Simulation summary

tetragonal Pt6FeY (P4/mmm) by DFT-r2SCAN (remark: metallic, and in good metals electrons carry most of the heat) → bulk over shear modulus 2.66, longitudinal sound speed 4.30 km/s, transverse sound speed 2.15 km/s, mean sound speed 2.42 km/s, Debye temperature 286 K, minimum lattice thermal conductivity 0.76 W/(m K)